Computed values

* GdBiO4(210) slab (space group P2_1/c, No. 14), 2 O (out of 3 O) termination above O, O, O, O (out of 3 O) and O, from the bulk band edges: DFT (r2SCAN) E_vac − E_CBM 5.35 eV
* Ag2CdGeTe4(112) slab (space group I-4, No. 82), Te termination above Ag2CdGe, from the bulk band edges: r2SCAN+rVV10 E_vac − E_CBM 5.49 eV
* KH(100) slab (space group Fm-3m, No. 225), KH termination above KH, from the bulk band edges: hybrid DFT (HSE06) E_vac − E_CBM 0.07 eV
* CoPO3F·3H2O(11-1) slab (space group P-1, No. 2), 2 O termination above 2 H, from the bulk band edges: hybrid DFT (HSE06) E_vac − E_CBM 2.81 eV
* AgNiF3(010) slab (space group Cmcm, No. 63), Ag termination above 2 F, from the bulk band edges: r2SCAN+U E_vac − E_CBM 2.98 eV
* SrMgP3O2N5 (space group P21/c), (10-2) surface, ending in PN over O, from the bulk band edges: hybrid DFT (HSE06) E_vac − E_CBM 0.64 eV
* Zr(SeO3)2(011) slab (space group P2_1/c, No. 14), O termination above Se and O, from the bulk band edges: hybrid DFT (HSE06) E_vac − E_CBM 3.50 eV
* SrCo(AsO4)(OH) (space group P2_12_12_1, No. 19), (110) facet, O termination above O, Sr and AsO2, from the bulk band edges: hybrid DFT (HSE06) E_vac − E_CBM 2.81 eV
* cubic spinel ZnIn2O4(111) slab, a half-occupied layer of In termination above Zn, from the bulk band edges: hybrid DFT (HSE06) E_vac − E_CBM 2.96 eV
* hexagonal Ho(OH)3(10-10) slab, O termination above 2 H, from the bulk band edges: hybrid DFT (HSE06) (remark: 4f levels left out) E_vac − E_CBM 1.06 eV
* ordered In0.75Al0.25Sb(110) slab (space group P-43m, No. 215), InAlSb2 termination above In2Sb2, from the bulk band edges: hybrid DFT (HSE06) E_vac − E_CBM 4.14 eV
* BaUO4 (space group Pbcm), (001) surface, ending in half a plane of BaO over O, from the bulk band edges: DFT (r2SCAN) E_vac − E_CBM 2.19 eV
* ScVO2(SeO3)2 (space group P21/c), (010) surface, ending in O over Sc, from the bulk band edges: DFT (r2SCAN) E_vac − E_CBM 4.19 eV
* chalcopyrite CdSnP2 (space group I-42d), (103) surface, ending in half a plane of P over Sn, P and Cd, from the bulk band edges: r2SCAN+rVV10 E_vac − E_CBM 4.26 eV; vs observed: CdSnP2 (chalcopyrite, I-42d): electron affinity 4.41 eV
* CaWO4 (space group I41/amd), (110) surface, ending in 2 O over CaW, from the bulk band edges: DFT (r2SCAN) E_vac − E_CBM 3.32 eV
* Pr2O2Se(01-11) slab (space group P-3m1, No. 164), O termination above Pr, from the bulk band edges: DFT (r2SCAN) (remark: 4f levels left out) E_vac − E_CBM 2.52 eV
* La3CuSnS7 (space group P63), (11-20) surface, ending in La over La and 2 S, from the bulk band edges: DFT (r2SCAN) E_vac − E_CBM 1.84 eV
* CdGeAsP (space group Cc), (010) surface, ending in CdAs over Ge, from the bulk band edges: DFT (r2SCAN) E_vac − E_CBM 4.47 eV
* Sr2Cu2CoO2Se2(103) slab (space group I4/mmm, No. 139), SrCu termination above OSe2, from the bulk band edges: DFT (r2SCAN) E_vac − E_CBM 1.95 eV
* ordered Ga0.25Al0.75N(010) slab (space group Pmn2_1, No. 31), GaAlN2 termination above Al2N2, from the bulk band edges: DFT (r2SCAN) E_vac − E_CBM 2.04 eV
* CaFe3Ti4O12(211) slab (space group Im-3, No. 204), O termination above O and O, from the bulk band edges: r2SCAN+U E_vac − E_CBM 4.54 eV
* AuV2S4(010) slab (space group Imm2, No. 44), 2 S termination above 2 V, from the bulk band edges: DFT (r2SCAN) E_vac − E_CBM 5.81 eV
* YAgTeS(0001) slab (space group R-3m, No. 166), S termination above Y, from the bulk band edges: hybrid DFT (HSE06) E_vac − E_CBM 3.67 eV
* Ba2Y2O5(100) slab (space group C2/m, No. 12), O termination above Ba, from the bulk band edges: DFT (r2SCAN) E_vac − E_CBM 0.18 eV
* BaAs2O6 (space group C2/c), (110) surface, ending in O over Ba, from the bulk band edges: DFT (r2SCAN) E_vac − E_CBM 2.66 eV
* ScVPt2Sn2 (space group Pmn21), (011) surface, ending in Sn over ScPtSn, from the bulk band edges: DFT (r2SCAN) E_vac − E_CBM 3.80 eV
* BaZrN2(100) slab (space group P4/nmm, No. 129), BaZrN2 termination above BaZrN2, from the bulk band edges: DFT (r2SCAN) E_vac − E_CBM 1.43 eV
* MnAlF5 (space group Cmcm), (001) surface, ending in half a plane of AlF over 2 F, from the bulk band edges: hybrid DFT (HSE06) E_vac − E_CBM 3.77 eV
* NaInW2O8(100) slab (space group P2/c, No. 13), a half-occupied layer of Na termination above O, from the bulk band edges: hybrid DFT (HSE06) E_vac − E_CBM 0.86 eV
* CsNiBr3(11-20) slab (space group P6_3/mmc, No. 194), a half-occupied layer of CsNiBr termination above Br, from the bulk band edges: r2SCAN+U+rVV10 E_vac − E_CBM 3.11 eV
* Mn(PO4)F(10-1) slab (space group P-1, No. 2), O termination above PO, from the bulk band edges: hybrid DFT (HSE06) E_vac − E_CBM 6.89 eV
* ZrNF(100) slab (space group P2_1/c, No. 14), F termination above Zr, from the bulk band edges: DFT (r2SCAN) E_vac − E_CBM 3.23 eV